Calculated properties

| Formula | Space group | Functional | Remark | Result |
|---|---|---|---|---|
| tetragonal CaY2Ru | No. 123 | optB88-vdW | - | mean atomic volume 27.9 Å³/atom |
| tetragonal Cs2SrCaI2Br4 | No. 139 | vdW-DF-cx | without LO-TO splitting | top zone-centre optical mode 225 cm-1 |